formula  space group  case  theory  remark  result
La₄Ni₃PtO₁₀  P1̄  biaxial ε∥ = -2%, (001) plane  GGA-PBEsol  doubtful  E_strained − E_unstrained 10.09 meV/atom; mean in-plane stress σ∥ (positive = tensile) -6.213 GPa
AgCu₃  Pmmn  at the lattice parameters of AgAl₃  r2SCAN meta-GGA  -  density of states within about 0.2 eV of the Fermi energy 0.340 states/eV per atom
Sr₂RhCdN  P4/mmm  -  GGA-PBEsol  -  density of states within about 0.2 eV of the Fermi energy 0.395 states/eV per atom; isotropic shear modulus μ (Hill approximation) 36.23 GPa; E_VRH 92.32 GPa; second-order elastic constant C11 112.7 GPa; second-order elastic constant C12 13.47 GPa; second-order elastic constant C13 37.61 GPa
RbInBiH  P3m1  -  SG4  -  bulk modulus B 19 GPa